Fe2RhCu in Cmmm, recoil-free γ-ray resonance absorption by iron-57 by DFT-r2SCAN → Fe isomer shift relative to α-Fe 0.11 mm/s, nuclear quadrupole splitting of Fe -0.57 mm/s, EFG tensor eigenvalue V_zz for Fe -3.20 ×10²¹ V/m², electric field gradient asymmetry η at the iron nucleus 0.66, spin magnetic moment within the sphere around the iron atom 3.14 μ_B
Fe2Pt5Ge in Pbam, recoil-free γ-ray resonance absorption by iron-57 by DFT-r2SCAN → Fe isomer shift relative to α-Fe 0.44 mm/s, spin magnetic moment within the sphere around the iron atom 3.40 μ_B
calcium iron hydride in Fm-3m, recoil-free γ-ray resonance absorption by iron-57 by DFT-r2SCAN → Fe isomer shift relative to α-Fe 0.00 mm/s, nuclear quadrupole splitting of Fe 0.00 mm/s
C16H12FeN8 in C2/c, recoil-free γ-ray resonance absorption by iron-57 by r2SCAN+rVV10 → Fe isomer shift relative to α-Fe 0.35 mm/s, nuclear quadrupole splitting of Fe 0.61 mm/s, EFG tensor eigenvalue V_zz for Fe 3.32 ×10²¹ V/m², electric field gradient asymmetry η at the iron nucleus 0.82
TaFeRuGa in F-43m, recoil-free γ-ray resonance absorption by iron-57 by DFT-r2SCAN → Fe isomer shift relative to α-Fe 0.31 mm/s, nuclear quadrupole splitting of Fe 0.00 mm/s
Fe2HBr8 in C2/m, 57Fe Mössbauer spectrum by r2SCAN+rVV10 → Fe isomer shift relative to α-Fe 0.26 mm/s, nuclear quadrupole splitting of Fe 0.49 mm/s, EFG tensor eigenvalue V_zz for Fe 2.97 ×10²¹ V/m², electric field gradient asymmetry η at the iron nucleus 0.11, spin magnetic moment within the sphere around the iron atom 3.61 μ_B
FeZr6Br14 in Cmce, recoil-free γ-ray resonance absorption by iron-57 by r2SCAN+rVV10 → Fe isomer shift relative to α-Fe -0.99 mm/s, nuclear quadrupole splitting of Fe -0.08 mm/s, EFG tensor eigenvalue V_zz for Fe -0.44 ×10²¹ V/m², electric field gradient asymmetry η at the iron nucleus 0.56
FeH3C4PO4 in Cc, recoil-free γ-ray resonance absorption by iron-57 by r2SCAN+rVV10 → Fe isomer shift relative to α-Fe -0.32 mm/s, nuclear quadrupole splitting of Fe 2.15 mm/s, EFG tensor eigenvalue V_zz for Fe 12.9 ×10²¹ V/m², electric field gradient asymmetry η at the iron nucleus 0.08